DFT results

TM predicts that Ge3Si4C3 in R3m, no. 160 (6 GPa) has a near-Fermi-level density of states (DOS, window half-width ≈ 0.2 eV) of 0.162 states/eV per atom.